First-principles data

According to RPBE, Ag4Cd3Sn (space group Pmma) (compare: mixture) has a volume V from the Hammer–Hansen–Nørskov functional (RPBE) of 21.13 A^3/atom and a RPBE formation energy of -0.017 eV per atom.